Mg3 O6 W1 [#7] by r2SCAN+U → calculated band gap 3.57 eV